Compound & Space group & System & Theory & Remark & Result \\
\hline
2H-AlCuO$_{2}$ & P6$_{3}$/mmc & $\mathrm{v_{Cu}}$ defect & r2SCAN with HSE06 band edges & - & unpaired electrons (charge 0) 1; unpaired electrons (charge -1) 0.00 \\
BaV3O8 & P21/m & (10-1) surface, ending in O over V, O, 2 O and VO2 & r2SCAN+U & - & filled surface states above valence top 0.78 eV; tensile surface stress averaged over directions -0.2 N/m \\
ZnWO4 & P2/c & Cr on Zn's site & r2SCAN with HSE06 band edges & further charges may be stable & transition level above valence band (+4/+3) 0.48 eV; transition level below conduction band (+4/+3) 3.90 eV; transition level above valence band (+3/+2) 0.86 eV; transition level below conduction band (+3/+2) 3.53 eV; transition level above valence band (+2/+1) 1.26 eV; transition level below conduction band (+2/+1) 3.13 eV \\
ScNiRu & Imma & (101) surface, ending in Ni over Sc and, on the other side, ending in Sc over NiRu2 & r2SCAN & - & mean surface energy 2.17 J/m²; mean tensile surface stress averaged over directions 2.8 N/m \\
ordered Mg$_{0.75}$Hg$_{0.25}$Se & Pmn2$_{1}$ & $\mathrm{Mg_{i}}$ defect & r2SCAN+rVV10 with HSE06 band edges & further charges may be stable & zero phonon line (electron capture at charge +2) 1.32 eV; relaxation energy (electron capture at charge +2) 1.27 eV \\
SrPdGa3 & Cmcm & Ga and Pd on each other's sites, charge: 0 & r2SCAN & - & energy to exchange two nearby atoms 0.53 eV \\
AlScCO & P6$_{3}$mc & $\mathrm{Mg_{Al}}$ defect & r2SCAN with HSE06 band edges & further charges may be stable & unpaired electrons (charge 0) 1; unpaired electrons (charge -1) 0.00 \\
Al$_{7}$Mg & Fm$\bar{3}$m & (110) surface plane, 4 Al termination above MgAl$_{3}$ & r2SCAN & - & work function 4.2 eV \\